Simulation summary

MgO (space group Fm-3m), S on O's site, charge +3, spin 1/2, about C1 symmetry, nucleus: S with 1 O at 1.69 Å and 6 Mg at 2.20 to 2.74 Å, part of the defect and with the most spin
functional: r²SCAN on HSE06 geometries
remark: this charge is never the stable one
Voronoi spin population of the atom: 0.342 electrons

HCOOH on acac-precovered Ir(111) (1.9 acac/nm²), 1.61 nm² cell, acac: acetylacetonate
functional: r²SCAN+rVV10//rev-vdW-DF2
remark: the same calculation in rev-vdW-DF2 missed its lab check on clean surfaces; the clean surface's cell may differ in width
ΔE$_{ads}$ relative to the clean surface (positive = weaker adsorption): 0.00 eV

hydroxylated α-cristobalite SiO$_{2}$(101) (single silanols, 4.9 OH/nm²), band of the rock of CH3 bonded to Si (mixed with the antisymmetric Si-C stretch of CH3 bonded to Si; the 3rd highest in wavenumber of 3 such; 2 modes per cell) at the reacting site before the step O-SiMe3* + SiCl4 → O-SiCl3* + SiMe3Cl (earlier: SiMe3(NMe2) binds at O-H and loses NMe2 as HNMe2), 1.6 nm² cell
functional: PBEsol
remark: not checked against measurements; less sure, as it couples to atoms that were held; rough, from few k-points
IR intensity per cell summed over both in-plane directions: 33 km/mol

p(2×1)-O/Mo(110) (0.5 ML, threefold hollow), N atom (bonded to 2 C and Ti; one of 2 alike) of intact adsorbed Ti(NMe2)4, coverage 0.89 per nm²
functional: r²SCAN ΔSCF on r²SCAN+rVV10 geometries
remark: not checked against measurements; at best metastable, as a reacted form is lower
N 1s binding energy shift with respect to N bound to 2 C and one Ti in gas-phase TDMAT (work function of the adsorbate-free surface added): 0.09 eV
initial-state part of the N 1s shift (relative to N bonded to 2 C and Ti in gaseous Ti(NMe2)4, after adding the adsorbate-free surface's work function): 1.81 eV
final-state (screening) part of the N 1s shift (relative to N bonded to 2 C and Ti in gaseous Ti(NMe2)4, after adding the adsorbate-free surface's work function): -1.72 eV